strontium oxide SrO (space group R$\bar{3}$m) by r²SCAN → calculated minimum direct band gap 3.82 eV; vs observed: SrO (NaCl structure, Fm-3m): smallest direct gap = 5.79 eV (2 K, at X)
Cd$_5$(SH)S$_4$Cl (space group Pmn2$_1$) by HSE → calculated minimum direct band gap 2.49 eV, calculated band gap with SOC 2.47 eV